DFT results

When Ba11Au12As12 (P6_3/mcm) (spin polarization neglected) is calculated with r2SCAN, the E_form is -1.00 eV atom⁻¹.